Q: What does RPBE//r²SCAN+rVV10 give for the reaction O-Zr(C5H5)(NMe2)2* + O3 → O-Zr(C5H5)(NMe2)(NMeCH2-OOOH)* (oxidant's insertion; following O-H* + ZrCp(NMe2)3 → O-Zr(C5H5)(NMe2)2* + HNMe2; the grafted Zr is bonded to one O of the surface) on hydroxylated (101) surface of α-cristobalite SiO2, 4.9 OH nm⁻², all single silanols (A = 1.63 nm² per surface cell) (remark: not checked against measurements)?
A: The overall reaction energy, from the separated reactants to the product is -1.27 eV and the reaction energy ΔE, separated reactants → product, at the most favorable site found is -1.54 eV.